1. B20 PtAl, iridium on the aluminum site (Ir_Al), 1 out of 32: MS-PBEl (remark: doubtful: it includes the strain energy of another functional's geometry) substitution energy 3.50 eV
2. ScFeAl5 (space group P4/mmm), neutral scandium-on-aluminum antisite (Sc_Al) (12-fold site), 28 atoms per supercell: rSCAN (remark: doubtful: the average over energy may be far from the value at the Fermi level itself, and can even change the other way) density of states N(E) averaged over approximately EF ± 0.4 eV 0.461 states/eV per atom
3. TlInZrBr6 (space group R3): optB88-vdW V/N 32.4 Å³/atom
4. Ir3Ni (space group P4/mmm), platinum on the nickel site (Pt_Ni), 1 out of 8: PBEsol substitution energy 0.27 eV
5. ScIn2Al2N5 (space group Imm2), Cd substituting for Al, 1 in 10: HSE06 substitution energy 5.57 eV
6. CdSbO2F (space group P21/m), 2D form, 2L: TASK ionization potential (IP) 6.29 eV
7. GaS (space group R-3m), vanadium on the sulfur site, 12.5% V substitution: optPBE-vdW calculated energy of the lowest unoccupied state relative to the highest occupied state 0.000 eV
8. In3Ga4AlAs8 (space group Amm2), neutral gallium monovacancy (V_Ga), 32 atoms per supercell: HSE06 calculated largest eigenvalue gap in the neighborhood of the Fermi level 0.711 eV, calculated energy of the lowest unoccupied state relative to the highest occupied state 0.000 eV
9. RbMgBi (space group P4/nmm), (100)-oriented surface, film thickness 7.4 Å: WC (remark: doubtful: it includes the strain energy of another functional's geometry) surface energy per unit area 0.41 J/m2
10. Y5CS5 (space group C2/m), (100)-oriented surface, film thickness 11.5 Å: r2SCAN+SOC WF 3.24 eV
11. Mg2Zn3Al2 (space group C2/m): SevenNet-l3i5 (machine-learned potential) (remark: doubtful: it relaxed to a cell whose proportions differ from the given one's by over 8%) formation energy from the elements -0.03 eV atom⁻¹
12. Sn4BiTe5 (space group I4/m): r²SCAN density of states N(E) averaged over approximately EF ± 0.2 eV 0.447 states/eV per atom
13. Ta2TiO6 (space group P42/mnm), neutral tantalum monovacancy (V_Ta), 36-atom cell, μi = μi(pure element): HSE06 (remark: doubtful: it includes the strain energy of another functional's geometry) defect formation energy 0.63 eV
14. palmierite-type Sr3V2O8: HSE06 (remark: doubtful) direction-averaged hole mass mh (harmonic mean) 2.068 m_e
15. MgTaGe, film, in (001) orientation,, about 14 Å thick, orientation given in the ordered crystal's axes, with aluminum in place of the outermost magnesium: HISS (remark: doubtful) WF 4.37 eV
16. Ti3AlC (space group Pm-3m): HSE06 density of states N(E) averaged over approximately EF ± 0.4 eV 0.453 states/eV per atom
17. ZrMnGa5 (space group P4/mmm), neutral zirconium-on-gallium antisite (Zr_Ga) (11-fold site), 28-atom cell, μi = μi(pure element): BEEF-vdW (remark: doubtful: it includes the strain energy of another functional's geometry) defect formation energy 0.30 eV
18. La2AuGe (space group P21/m), neutral argon at an interstitial site (Ar_i), 32-atom cell, μi = μi(pure element): r²SCAN defect formation energy 3.36 eV
19. Ag3Cu2Al2 (space group R3m), rhodium on the copper site (Rh_Cu) (next to 6 Ag and 6 Cu), 1 out of 8: PBEsol substitution energy 0.19 eV
20. Ta4VN5 (space group P-6m2), neutral O interstitial, 40-atom cell: r²SCAN density of states N(E) averaged over approximately EF ± 0.4 eV 0.102 states/eV per atom
21. ordered PdIn0.5Al0.5 (space group P4/mmm), (110)-oriented surface, film thickness 8.6 Å: PBEsol surface energy per unit area 1.17 J/m2
22. Sr2PAt (space group R-3m), sulfur on the phosphorus site (S_P), 1 out of 7: PBEsol (remark: doubtful) substitution energy -1.32 eV
23. Pb2SO4F2 (space group C2/c), (001)-oriented surface, film thickness 12.3 Å: LDA electron affinity 2.18 eV
24. AgAs2 (space group P21/c), copper on the silver site (Cu_Ag), 1 out of 8: LDA (remark: doubtful: it includes the strain energy of another functional's geometry) substitution energy -0.05 eV